Calculated properties

[DFT (LDA)] Ba1 F1 Ga1 O2 (P4/mmm): incompressibility = 152 GPa
[DFT-PBEsol] intermetallic Ta3WMo2 (Amm2), (010)-oriented surface, t_film = 4.8 Å: surface formation energy = 3.44 J m-2
[DFT-PBE] silver arsenide (P63/mmc), (0001)-oriented surface, t_film = 9.6 Å: DOS within ~0.2 eV of EF = 0.477 states/eV per atom
[DFT-PBE] α-sodium ferrite, (11-20)-oriented surface, t_film = 4.6 Å (remark: not the ground state): average nearest-neighbor distance ⟨dNN⟩ = 1.992 angstrom, slab thickness between the outermost nuclei = 3.305 angstrom, minimum nearest-neighbour distance = 1.848 angstrom